TaVO₅ (space group Pnma)
functional: hybrid DFT (HSE06)
computed widest band gap in the vicinity of the Fermi level: 3.644 eV
computed HOMO-LUMO energy gap ΔE_HL: 3.644 eV

eta2-AlCu, gallium dopant on a copper site (GaCu) (site 2 of 3), x_Ga = 20%
functional: DFT (r2SCAN)
unit-cell parameter a: 11.96 Å
b lattice parameter: 4.061 Å
unit-cell edge length c: 7.174 Å
average nearest-neighbor distance at the 11-coordinate dopant site: 2.682 Å
atomic volume change ΔΩ/Ω_0: 5.508 %

Ti₂TaSn (space group P4/mmm), neutral missing titanium atom (VTi), supercell size: 32 atoms, reference: pure elements
functional: DFT (PBEsol)
defect formation enthalpy ΔH_f: 2.81 eV

KCdBiCl₆(112̄0) surface (space group P312), d_slab = 13.8 Å
functional: DFT (r2SCAN)
CBM depth below vacuum: 3.49 eV

Au7AgIn2Sn2 (space group C2/m), Sb substituting for Sn, 1 in 4
functional: r2SCAN+SOC
remark: doubtful
density of electronic states g(E) within roughly 0.4 eV on either side of the Fermi level: 0.333 states/eV per atom

alpha′-Ag3In (space group Pm-3m), Mn substituting for In, 1 in 8
functional: hybrid DFT (HSE06)
density of electronic states g(E) within roughly 0.4 eV on either side of the Fermi level: 0.265 states/eV per atom
degree of spin polarisation around E_F: -0.87 %
total spin magnetic moment of the cell: 4.769 μB
highest spin magnetic moment among all atomic sites: 4.715 μB

molybdenum dioxide(110) surface (space group Fm3̄m), d_slab = 8.7 Å
functional: DFT-LDA
total magnetic moment per atom: 0.42 μB per atom

MnRhIrSi (space group F-43m)
functional: DFT (PBEsol)
total magnetic moment per atom: 1.20 μB per atom

Sc₂TiZn₃ (space group P4/mmm)
functional: GAM
remark: doubtful: it includes the strain energy of another functional's geometry
formation energy per atom: -0.18 eV per atom

CdHg₄Te₅ (space group I4̄), neutral cadmium on the tellurium site (CdTe) (next to 4 Hg), 30 atoms per supercell
functional: hybrid DFT (HSE06)
computed widest band gap in the vicinity of the Fermi level: 0.797 eV
computed HOMO-LUMO energy gap ΔE_HL: 0.015 eV
experiment: undoped Hg0.8Cd0.2Te (alloy, F-43m): band gap = 0.16 eV (298 K, optical absorption)

NbTaMo₇ (space group Fmm2)
functional: DFT (PBEsol)
density of electronic states g(E) within roughly 0.4 eV on either side of the Fermi level: 0.533 states/eV per atom
modulus of rigidity (Hill average): 116.5 GPa
E_Hill: 304.1 GPa
frequency of the highest optical mode at Γ in the computed cell: 271.9 cm^-1
E_mix (ref. NbMo₈ and NbTa₈, both I4/mmm): -43.92 meV atom⁻¹
ν_H: 0.306

Sr₂MnO₃Cl (space group P4/nmm)
functional: HISS
highest spin magnetic moment among all atomic sites: 3.457 μB